When cubic PdPtSi (F-43m) is calculated with r2SCAN, the formation energy is -0.7 eV atom⁻¹.